an O vacancy in amorphous InGaZnO4 (cooled at 270 K/ps), 168-atom sample no. 2 by r2SCAN meta-GGA (remark: a learned potential made the glass; not checked against measurements; the RPA puts such levels lower in energy; corrected for the glass's own relaxation) → EC − ε(+2/0) with each charge state at its lowest-energy site -0.41 eV